{"formula": "CH2 adsorbed on OH-terminated amorphous Al2O3 (7.2 OH nm⁻²)", "case": "not dissociated, surface concentration 0.90E14 cm-2", "xc": "rev-vdW-DF2//r2SCAN+rVV10", "remark": "not checked against measurements; one small patch, and a learned potential made the glass; the surface is metastable, as it has a lower form; at best metastable, as a reacted form is lower in r2SCAN+rVV10; a bond of the surface opens", "ΔE_ads (negative means binding) [eV]": -2.64}
{"formula": "Co(acac)2 adsorbed on α-cristobalite SiO2(101) with 4.9 single silanols per nm²", "case": "not dissociated, surface concentration 0.61E14 cm-2", "xc": "HSE06-D3//r2SCAN+rVV10", "remark": "the same calculation in r2SCAN+rVV10 missed its lab check", "ΔE_ads (negative means binding) [eV]": -1.39}